Simulation summary

Ba-Mg-Bi compound BaMg2Bi2 in P-3m1, 600 K
functional: r2SCAN+rVV10
lattice thermal conductivity: 3.0 W/m·K
isotope-pure lattice thermal conductivity (LTC): 3.0 W/m·K
lattice thermal conductivity of a polycrystal with 100 nm grains: 2.4 W/m·K
lattice component of thermal diffusivity: 2.5 mm²/s
C_V/V: 1.21 MJ/(m³ K)
heat-capacity-weighted mean anharmonic linewidth relative to frequency (%): 1.9

lead manganese tin oxide (PbMn2SnO8) in Cmmm, 300 K
functional: r2SCAN+U
κ_ph ∥ a: 19 W/m·K
κ_ph ∥ b: 13 W/m·K
lattice thermal conductivity along [001]: 26 W/m·K